Cu5 Ni2 (100) surface [C2/m], t_film = 12.4 Å / PBEsol / surface energy γ: 2.0 J/m²
Co1 Ni1 Si4 (11-20) surface [R-3m], t_film = 7.5 Å / LDA / surface energy γ: 1.9 J/m²
Al1 Ta1 (110) surface [P4/mmm], t_film = 9.9 Å / PBE (remark: doubtful: it includes the strain energy of another functional's geometry) / surface energy γ: 2.0 J/m²
Co1 Ru1 Si4 (110) surface [C2/m], t_film = 10.7 Å / PBEsol / surface energy γ: 2.0 J/m²
In (001) surface [I4/mmm], t_film = 13.6 Å / PBEsol (remark: doubtful: the k-mesh, or the interpolation on it, may be too coarse) / surface energy γ: 0.5 J/m²; vs observed: In (I4/mmm): mean surface energy = 0.674 J/m² (high temperature, near melting point)
Al1 As3 Sc2 (001) surface [Immm], t_film = 17.2 Å / PET-OMat-S (machine-learned potential) / surface energy γ: 1.0 J/m²
Ga1 Mg1 O4 Sc1 (11-20) surface [R3m], t_film = 8.3 Å / SevenNet-0 (machine-learned potential) / surface energy γ: 1.1 J/m²
As1 Ga3 Sb2 (100) surface [I-4m2], t_film = 10.6 Å / PET-OMat-S (machine-learned potential) / surface energy γ: 0.4 J/m²
Nb1 P1 (110) surface [I41md], t_film = 8.2 Å / PET-MAD-S 1.6 (machine-learned potential) / surface energy γ: 2.2 J/m²
Al2 As1 Ga1 Sb2 (100) surface [Imm2], t_film = 8.5 Å / MACE-MPA-0 (machine-learned potential) / surface energy γ: 0.5 J/m²
L10 MnGa (110) surface [P4/mmm], t_film = 9.6 Å / PBE / surface energy γ: 1.4 J/m²
B2 Fe1 Ni1 (100) surface [Pmn21], t_film = 7.7 Å / PBEsol (remark: doubtful) / surface energy γ: 3.4 J/m²